Tricarbonyl(trimethylenemethane)ruthenium adsorbed on a full inhibitor layer of butyltrihydroxysilane (bound by Si(nBu)(OH)3 → SiC4H11O3* + H*; 2.8 per nm²) on model SiOCH: methylated a-SiO2, 2.8 Si-CH3 nm⁻², 1.4 OH nm⁻² (surface cell area 1.45 nm², p = 10 Pa) was studied in transition-state theory on rev-vdW-DF2//r²SCAN+rVV10 (remark: not checked against measurements; one patch of a glass that a learned potential made; the slab may have a lower form; with estimated vibrations), where its log10 of the equilibrium site occupancy (fraction of sites) by the intact molecule at 250 °C, neglecting reactions equals -9.2.